{"formula": "ZrMg14Ca", "sg": "#123", "xc": "r2SCAN", "bare plasma frequency ω_pl [eV]": 3.63, "Fermi velocity v_F (rms) [×10⁵ m/s]": 4.81, "ρ_0 × λ [×10⁻¹⁶ Ω m²]": 19.6, "smallest principal plasma frequency [eV]": 3.42, "maximum Drude plasma frequency [eV]": 3.72, "ρλ product along the best axis [×10⁻¹⁶ Ω m²]": 18.5}
{"formula": "Ga13Au2", "sg": "#2", "xc": "r2SCAN", "bare plasma frequency ω_pl [eV]": 5.92, "Fermi velocity v_F (rms) [×10⁵ m/s]": 8.46, "ρ_0 × λ [×10⁻¹⁶ Ω m²]": 12.7, "smallest principal plasma frequency [eV]": 4.94, "maximum Drude plasma frequency [eV]": 6.65, "ρλ product along the best axis [×10⁻¹⁶ Ω m²]": 10.5}
{"formula": "La4As3O4", "sg": "#38", "xc": "r2SCAN", "bare plasma frequency ω_pl [eV]": 1.61, "Fermi velocity v_F (rms) [×10⁵ m/s]": 5.56, "ρ_0 × λ [×10⁻¹⁶ Ω m²]": 106, "smallest principal plasma frequency [eV]": 0.22, "maximum Drude plasma frequency [eV]": 2.73, "ρλ product along the best axis [×10⁻¹⁶ Ω m²]": 37.3}
{"formula": "In5PdHf", "sg": "#123", "xc": "r2SCAN", "bare plasma frequency ω_pl [eV]": 4.84, "Fermi velocity v_F (rms) [×10⁵ m/s]": 7.65, "ρ_0 × λ [×10⁻¹⁶ Ω m²]": 17.2, "smallest principal plasma frequency [eV]": 3.68, "maximum Drude plasma frequency [eV]": 5.33, "ρλ product along the best axis [×10⁻¹⁶ Ω m²]": 14.8}
{"formula": "MnVSi4", "sg": "#12", "xc": "r2SCAN", "bare plasma frequency ω_pl [eV]": 3.03, "Fermi velocity v_F (rms) [×10⁵ m/s]": 3.69, "ρ_0 × λ [×10⁻¹⁶ Ω m²]": 20.5, "smallest principal plasma frequency [eV]": 2.53, "maximum Drude plasma frequency [eV]": 3.61, "ρλ product along the best axis [×10⁻¹⁶ Ω m²]": 15.3}
{"formula": "Cu5Pt2Pd", "sg": "#139", "xc": "r2SCAN", "bare plasma frequency ω_pl [eV]": 5.51, "Fermi velocity v_F (rms) [×10⁵ m/s]": 7.57, "ρ_0 × λ [×10⁻¹⁶ Ω m²]": 13.2, "smallest principal plasma frequency [eV]": 5.42, "maximum Drude plasma frequency [eV]": 5.56, "ρλ product along the best axis [×10⁻¹⁶ Ω m²]": 13.1}
{"formula": "Ba2Mg3Pt2", "sg": "C2/m", "xc": "r2SCAN", "bare plasma frequency ω_pl [eV]": 3.16, "Fermi velocity v_F (rms) [×10⁵ m/s]": 4.74, "ρ_0 × λ [×10⁻¹⁶ Ω m²]": 25.1, "smallest principal plasma frequency [eV]": 2.66, "maximum Drude plasma frequency [eV]": 3.51, "ρλ product along the best axis [×10⁻¹⁶ Ω m²]": 22.2}
{"formula": "MnHgIO6", "sg": "#5", "xc": "r2SCAN", "bare plasma frequency ω_pl [eV]": 0.87, "Fermi velocity v_F (rms) [×10⁵ m/s]": 1.91, "ρ_0 × λ [×10⁻¹⁶ Ω m²]": 219, "smallest principal plasma frequency [eV]": 0.82, "maximum Drude plasma frequency [eV]": 0.92, "ρλ product along the best axis [×10⁻¹⁶ Ω m²]": 153}
{"formula": "Sr2N2F", "sg": "C2/c", "xc": "r2SCAN", "bare plasma frequency ω_pl [eV]": 0.48, "Fermi velocity v_F (rms) [×10⁵ m/s]": 1.35, "ρ_0 × λ [×10⁻¹⁶ Ω m²]": 312, "smallest principal plasma frequency [eV]": 0.21, "maximum Drude plasma frequency [eV]": 0.68, "ρλ product along the best axis [×10⁻¹⁶ Ω m²]": 166}
{"formula": "ScIrAl", "sg": "P-62m", "xc": "r2SCAN", "bare plasma frequency ω_pl [eV]": 3.58, "Fermi velocity v_F (rms) [×10⁵ m/s]": 3.60, "ρ_0 × λ [×10⁻¹⁶ Ω m²]": 14.9, "smallest principal plasma frequency [eV]": 2.73, "maximum Drude plasma frequency [eV]": 4.87, "ρλ product along the best axis [×10⁻¹⁶ Ω m²]": 7.72}
{"formula": "AlRh3", "sg": "#139", "xc": "r2SCAN", "bare plasma frequency ω_pl [eV]": 3.17, "Fermi velocity v_F (rms) [×10⁵ m/s]": 2.91, "ρ_0 × λ [×10⁻¹⁶ Ω m²]": 16.9, "smallest principal plasma frequency [eV]": 3.10, "maximum Drude plasma frequency [eV]": 3.20, "ρλ product along the best axis [×10⁻¹⁶ Ω m²]": 16.5}
{"formula": "NbTi2Te", "sg": "#123", "xc": "r2SCAN", "bare plasma frequency ω_pl [eV]": 3.69, "Fermi velocity v_F (rms) [×10⁵ m/s]": 3.82, "ρ_0 × λ [×10⁻¹⁶ Ω m²]": 15.6, "smallest principal plasma frequency [eV]": 2.94, "maximum Drude plasma frequency [eV]": 4.84, "ρλ product along the best axis [×10⁻¹⁶ Ω m²]": 9.54}